| Formula | Symmetry | Case | Theory | Remark | Principal ¹⁷⁷Hf hyperfine value (smallest in size) [MHz] | Principal ¹⁷⁷Hf hyperfine value (middle in size) [MHz] | Principal ¹⁷⁷Hf hyperfine value (largest in size) [MHz] |
|---|---|---|---|---|---|---|---|
| monoclinic HfO2 | P2_1/c, #14 | Lu atom occupying a Hf lattice site next to a F atom occupying an O lattice site (Lu_Hf–F_O), charge +1, spin 1/2, on the O site with 3 Hf at a mean 2.08 Å, about C1 symmetry, nucleus: Hf with 7 O at 2.04 to 2.26 Å, 3.51 Å from the atom with the most spin | HSE | the isotropic part lacks core polarization | -3.88 | -3.99 | -4.10 |